## Ca3Cd2Tl (space group Cmmm)
r2SCAN results
interband ε2 (3 eV): 5.9
interband ε2 (5 eV): 3.5

## Hf3MoB4 (space group Pm)
r2SCAN results
interband ε2 (0.5 eV): 36
interband ε2 (0.75 eV): 30
interband ε2 (1 eV): 22
interband ε2 (1.25 eV): 19
interband ε2 (1.5 eV): 19
interband ε2 (2 eV): 18

## LiPd6Si4 (space group P-6m2)
r2SCAN results
interband ε2 (3 eV): 15
interband ε2 (5 eV): 6.4

## YZnIn (space group P63mc)
r2SCAN results
interband ε2 (3 eV): 14
interband ε2 (5 eV): 7.6

## BaAuAlSn2 (space group I4mm)
r2SCAN results
interband ε2 (3 eV): 16
interband ε2 (5 eV): 5.1

## ScTiPd4Al2 (space group P4/mmm)
r2SCAN results
interband ε2 (0.5 eV): 60
interband ε2 (0.75 eV): 34
interband ε2 (1 eV): 36
interband ε2 (1.25 eV): 23
interband ε2 (1.5 eV): 16
interband ε2 (2 eV): 12

## Pd5Cu2Au5 (space group C2/m)
r2SCAN results
interband ε2 (0.5 eV): 44
interband ε2 (0.75 eV): 30
interband ε2 (1 eV): 31
interband ε2 (1.25 eV): 26
interband ε2 (1.5 eV): 21
interband ε2 (2 eV): 16

## YScRu (space group I4mm)
r2SCAN results
interband ε2 (3 eV): 15
interband ε2 (5 eV): 8.9

## Y2Mo2Ge2C (space group C2/m)
r2SCAN results
interband ε2 (0.5 eV): 35
interband ε2 (0.75 eV): 31
interband ε2 (1 eV): 24
interband ε2 (1.25 eV): 21
interband ε2 (1.5 eV): 21
interband ε2 (2 eV): 19

## PtAu2Al6 (space group Immm)
r2SCAN results
interband ε2 (0.5 eV): 37
interband ε2 (0.75 eV): 31
interband ε2 (1 eV): 12
interband ε2 (1.25 eV): 5.9
interband ε2 (1.5 eV): 3.7
interband ε2 (2 eV): 1.9

## BaMgZnBi2 (space group P3m1)
r2SCAN+rVV10 results
interband ε2 (3 eV): 17
interband ε2 (5 eV): 8.4

## La2AgAl4Ge3 (space group P-4m2)
r2SCAN results
interband ε2 (0.5 eV): 113
interband ε2 (0.75 eV): 64
interband ε2 (1 eV): 48
interband ε2 (1.25 eV): 34
interband ε2 (1.5 eV): 30
interband ε2 (2 eV): 21

## Rb2MnI6 (space group Fm-3m)
r2SCAN+U+rVV10 results
interband ε2 (0.5 eV): 18
interband ε2 (0.75 eV): 13
interband ε2 (1 eV): 7.1
interband ε2 (1.25 eV): 2.1
interband ε2 (1.5 eV): 1.2
interband ε2 (2 eV): 0.83

## Chevrel-phase YbMo6S8
r2SCAN results
interband ε2 (0.5 eV): 11
interband ε2 (0.75 eV): 5.1
interband ε2 (1 eV): 3.9
interband ε2 (1.25 eV): 2.5
interband ε2 (1.5 eV): 1.7
interband ε2 (2 eV): 11

## CrCoRh2 (space group Pmmm)
r2SCAN results
interband ε2 (0.5 eV): 108
interband ε2 (0.75 eV): 85
interband ε2 (1 eV): 74
interband ε2 (1.25 eV): 56
interband ε2 (1.5 eV): 41
interband ε2 (2 eV): 27

## BaCuIn2 (space group Cmcm)
r2SCAN results
interband ε2 (3 eV): 15
interband ε2 (5 eV): 4.9

## CeNi2P2 (space group I4/mmm)
r2SCAN results
interband ε2 (3 eV): 11
interband ε2 (5 eV): 10

## YSbOSe2 (space group P4/nmm)
r2SCAN+rVV10 results
interband ε2 (3 eV): 5.0
interband ε2 (5 eV): 5.3

## YAg3In2 (space group C2/m)
r2SCAN results
interband ε2 (3 eV): 11
interband ε2 (5 eV): 5.6

## La3Rh2In4 (space group P-6)
r2SCAN results
interband ε2 (3 eV): 14
interband ε2 (5 eV): 6.5

## InGa3Bi (space group C2/m)
r2SCAN results
interband ε2 (0.5 eV): 218
interband ε2 (0.75 eV): 146
interband ε2 (1 eV): 92
interband ε2 (1.25 eV): 64
interband ε2 (1.5 eV): 46
interband ε2 (2 eV): 25

## RbGaSnTe3 (space group Cmcm)
r2SCAN+rVV10 results
interband ε2 (0.5 eV): 7.6
interband ε2 (0.75 eV): 4.4
interband ε2 (1 eV): 3.8
interband ε2 (1.25 eV): 1.8
interband ε2 (1.5 eV): 1.5
interband ε2 (2 eV): 6.0

## In5Sn2 (space group C2/m)
r2SCAN results
interband ε2 (3 eV): 6.6
interband ε2 (5 eV): 1.3

## La2NiPd3Ge4 (space group P-4m2)
r2SCAN results
interband ε2 (3 eV): 8.2
interband ε2 (5 eV): 7.6

## LiAgBr3 (space group Cc)
r2SCAN+rVV10 results
interband ε2 (3 eV): 0.66
interband ε2 (5 eV): 0.91

## La2MgCSb (space group P4/mmm)
r2SCAN results
interband ε2 (0.5 eV): 8.5
interband ε2 (0.75 eV): 7.6
interband ε2 (1 eV): 11
interband ε2 (1.25 eV): 13
interband ε2 (1.5 eV): 11
interband ε2 (2 eV): 7.8

## NiPdP (space group P4/nmm)
r2SCAN results
interband ε2 (3 eV): 14
interband ε2 (5 eV): 7.8

## LaNi9Si4 (space group I4/mcm)
r2SCAN results
interband ε2 (0.5 eV): 118
interband ε2 (0.75 eV): 69
interband ε2 (1 eV): 33
interband ε2 (1.25 eV): 20
interband ε2 (1.5 eV): 14
interband ε2 (2 eV): 14

## Cu2Zn8Ga (space group C2/m)
r2SCAN results
interband ε2 (0.5 eV): 77
interband ε2 (0.75 eV): 51
interband ε2 (1 eV): 70
interband ε2 (1.25 eV): 63
interband ε2 (1.5 eV): 47
interband ε2 (2 eV): 42

## SrPt2 (space group Fd-3m)
r2SCAN results
interband ε2 (0.5 eV): 52
interband ε2 (0.75 eV): 27
interband ε2 (1 eV): 21
interband ε2 (1.25 eV): 22
interband ε2 (1.5 eV): 30
interband ε2 (2 eV): 18

## CaYSi4 (space group Immm)
r2SCAN results
interband ε2 (0.5 eV): 78
interband ε2 (0.75 eV): 61
interband ε2 (1 eV): 47
interband ε2 (1.25 eV): 34
interband ε2 (1.5 eV): 27
interband ε2 (2 eV): 13

## RhTi3Se6 (space group R-3)
r2SCAN results
interband ε2 (3 eV): 10
interband ε2 (5 eV): 7.6